Computed values

DFT-r2SCAN predicts that Ti4PAsBiSb in P2/m (biaxially strained by +3% in the (001) plane) (remark: without LO-TO splitting) has a highest-frequency Γ mode without LO–TO splitting of 416 cm^-1. r²SCAN+D3(BJ)-ATM gives La4AsPI4 in C2/m an E_f of -1.98 eV per atom. DFT-HSE06 predicts that CuNi5B6 in Cm has an electronic density of states near the Fermi level (within about 0.4 eV) of 0.168 states/eV per atom. BLYP gives V2Nb2CN3 in P4mm an electronic density of states near the Fermi level (within about 0.2 eV) of 0.756 states/eV per atom. DFT-r2SCAN gives Ba4PI4Br in C2/m (biaxially strained by -1.6% in the (100) plane) a lowest optical phonon frequency at Γ (imaginary shown as negative) of 18.64 cm^-1, an orientationally averaged electronic relative permittivity ε_r,∞ of 3.850 and a polarization-averaged long-wavelength refractive index of 1.962. DFT-r2SCAN gives NiIn4 in Pm-3m a computed bandgap of 0.00 eV. DFT-HSE06 gives Sc6N3SO2 in C2/m a computed bandgap of 0.00 eV. optB88-vdW predicts that Y4CuIr3 in Im-3m has an electronic density of states near the Fermi level (within about 0.4 eV) of 0.499 states/eV per atom. Experiment gives unstrained MgSe (zinc blende, F-43m) a band gap of 4.05 eV (300 K). WC predicts that zinc-blende MgSe (biaxially strained by +0.75% in the (111) plane) has a computed bandgap of 2.40 eV. MACE-MPA-0 (machine-learned potential) predicts that TiNb2CN2 in I4/mmm has a bulk modulus B of 285 GPa. MS-B86bl gives SrCuSi in P4/nmm an E_f of -0.26 eV per atom. DFT-PBEsol gives SrYAg2 in P4/mmm an E_f of -0.29 eV per atom. DFT (LDA) gives YAu2Si2 in I4/mmm (at the lattice parameters of YCu2Si2) an electronic density of states near the Fermi level (within about 0.2 eV) of 0.189 states/eV per atom. PET-OMat-S (machine-learned potential) gives VAu2 in Immm (remark: not the ground state; doubtful: it relaxed to a cell whose proportions differ from the given one's by over 8%) a bulk modulus B of 127 GPa. MN15-L gives SrCa2F6 in P-31m (biaxially strained by -0.8% in the (0001) plane) a computed bandgap of 6.50 eV. DFT-HSE06 gives ordered Mg0.5Zn0.5Se0.5S0.5 in P1 a computed lowest direct band-gap energy E_dir of 2.895 eV.